Computed values

According to RPBE//rev-vdW-DF2, CH3CH2I* → CH3CHI* + H* on Rh(111) precovered with 3.0 CH2CHCH2/nm² (1.01 nm² of surface per periodic cell) (remark: not checked against measurements; the layer rearranges into a higher form than its reference, and a lower one may exist; an adsorbed state may be short-lived) has a reaction energy for separately adsorbed reactants and products of 1.15 eV. At the HSE06 level, an N vacancy decorated with 2 H atoms in the interfacial region of Al2SiO5 on GaN(0001) (1.5 Å deep in GaN, interface 1, Ga-face (0001) GaN/Al2SiO5) (remark: one site in one model; the passivant doesn't stay bonded at the defect; the defect moves or rebonds away from this site) shows an integrated spin density in charge state +4 of 1 μ_B and a largest local magnetic moment by Hirshfeld analysis, on Ga, charge state +4 of 0.45 μ_B. At the HSE06//r²SCAN+rVV10 level, β-Si3N4(10-10) with 4.5 NH2 and 4.5 NH per nm², after adsorbing 4.5 HCl per nm² (simulation cell with a 1.32 nm² cross-section parallel to the surface) shows a vacuum-level shift ΔE_vac from the unmodified surface, with the slab-interior potential as reference of 1.11 eV. At the rev-vdW-DF2//r²SCAN+rVV10 level, NH2 adsorbed on fluorinated rutile GeO2(110), with 5.6 terminal F and 5.6 bridging F per nm² (coverage 0.93 per nm², intact) (remark: not checked against measurements; depends on the slab's thickness) shows an electronic adsorption energy ΔE_ads, exothermic negative of -0.26 eV.